BaAgGaF$_{6}$ [P312] by r2SCAN => ordinary refractive index 1.504, index of refraction for c-polarized light 1.473
Sr7Hf(BO3)6 [R-3], at 300 K by r2SCAN => 50% quantile of the κ$_{L}$-weighted phonon frequency distribution for a 100 nm grain size 45 1/cm, 90% quantile of the κ$_{L}$-weighted phonon frequency distribution for a 100 nm grain size 174 1/cm
Al2TeSe2 [I41md] by r2SCAN+rVV10 => axial strain ε$_{a}$ (%) at a volume strain of 1% 0.29, percentage change in lattice constant c for a volume change of 1% 0.42
zinc chromate [Cmcm] by HSE06 => high-frequency dielectric constant ε$_{∞}$ 4.02, refraction index 2.01, double refraction 0.167, sub-gap reflectivity R 0.112, high-frequency polarizability α$_{∞}$ 8.57 Å³ per formula unit